At the r2SCAN level, Co7Ni (P4/nmm) shows a mass per unit volume of 9.07 g cm⁻³, a signed distance to the hull of all other phases (positive above) of 12 meV per atom, a cohesive energy E_c of 4.72 eV atom⁻¹ and a DOS(E_F) of 0.68 per eV per atom.
Experimentally, HgCr2Se4 (spinel, Fd-3m) has a band gap of 0.44 eV (78 K, optical measurements). At the PBEsol+DMFT at 600 K, paramagnetic level, spinel mercury chromium selenide (double counting: following, kelvin: 600) shows a PM-phase electronic gap within DMFT of 0.8 eV, a maximum persistent local moment μ_loc (one Cartesian component, paramagnetic DMFT) of 3.3 Bohr magnetons and a largest single-axis instantaneous local moment from dynamical mean-field theory of 3.45 Bohr magnetons.
According to r2SCAN+U, BaYFe2O5 (Pmma) has a mass per unit volume of 5.91 g cm⁻³ and a signed distance to the hull of all other phases (positive above) of 17 meV per atom.
According to r2SCAN+rVV10, NaCaSb (Pnma) has a magnetization M of 0.0 μ_B/atom.
At the r2SCAN level, Hf₂NbB₄N (P6₃/mmc) shows a K_0 of 277 GPa.
At the r2SCAN level, Tl₂Ba₃O₅Br₂ (I4/mmm) shows a volume of 21 Å³/atom.
At the r2SCAN+U level, Cs3Co2O5 (Cm) shows a volume of 24 Å³/atom.
At the r2SCAN level, Hf₂Ti₄ZnAl (I4/mmm) shows a volume of 18 Å³/atom.